threefold-coordinated oxygen vacancy adjacent to Ti in HfO₂ at Δμ(O) = −3 eV
functional: VASP (PBEsol, Makov-Payne)
ionic relaxation energy for the first excess electron: 0.955 eV
optical trap energy of the first electron: 2.40 eV
effective correlation energy U: 0.344 eV
binding energy: 0.485 eV